DFT results

| formula | system | theory | remark | result |
|---|---|---|---|---|
| amorphous InGaZnO4 | O atom (bonded to 2 In and 2 Zn; 3.80 Å from the defect) at an O vacancy holding two H (charge +2; as one H on metal and a hydroxyl; the missing O was bonded to 3 In and 1 Ga; nearest metals In at 2.1 Å, In at 2.2 Å, Ga at 2.3 Å, In at 2.4 Å and Ga at 3.4 Å) | HSE06 on r2SCAN geometries | such values missed their lab check; a learned potential made the glass | NQCC C_Q for ¹⁷O 3.42 MHz |
| amorphous In-Ga-Zn-O (In:Ga:Zn = 2:1:3) | Zn atom (bonded to 4 O; to 6 O without the defect; 2.44 Å from the defect) at interstitial H (charge +1; as a hydroxyl; nearest metals Zn at 2.4 Å, Zn at 2.4 Å, In at 2.7 Å, In at 2.8 Å and In at 2.8 Å) | r2SCAN | such values missed their lab check; a learned potential made the glass | ⁶⁷Zn quadrupolar coupling constant C_Q 22.6 MHz; asymmetry parameter η of the electric field gradient tensor 0.57 |
| the aqueous cleavage of the Si-N bond of Si(NH2)(OH)2-NHSiH3 (a cluster model of silicon nitride) by OH⁻ | 3 further explicit waters, etchant at 1 mol/L, associative path | LC-ωPBE-D3(BJ)/SMD//B3LYP-D4 | this method missed its lab check | Gibbs energy change ΔG for forming the prereaction complex from the separated reactants at 25 °C 7.6 kJ mol⁻¹; G_rel of the 1st TS (forming Si–O bond, 25 °C, zero at separated reactants) 50.9 kJ mol⁻¹; Gibbs energy change from the separated reactants to the first intermediate (adduct) at 25 °C 25.0 kJ mol⁻¹; Gibbs free energy of the second transition state (H transfer) relative to the separated reactants at 25 °C 40.3 kJ mol⁻¹; Gibbs energy ΔG of the 2nd intermediate (addition complex) relative to the infinitely separated reactants at 25 °C 11.2 kJ mol⁻¹; G_rel of the 3rd TS (H transfer, T = 25 °C, zero at separated reactants) 10.0 kJ mol⁻¹ |
| the gas-phase dissociation CFCl2I → CFCl2 + I | - | CCSD(T)//ωB97X-D3(BJ) | not checked against measurements | BDE at 0 K 1.85 eV |